Computed values

We ran rVV10 on Bi2Se2IBr (space group Pm, No. 6) (+2.4% uniaxial strain along [001]) and found that its strain-induced change in total energy is 1.792 meV per atom and its σ_uniaxial (tensile > 0) is 0.696 GPa.

We ran MEAM (force field) on VNi (space group P2_1/m, No. 11) (-1.6% uniaxial strain along [010]) and found that its strain-induced change in total energy is 2.802 meV per atom and its σ_uniaxial (tensile > 0) is -4.494 GPa.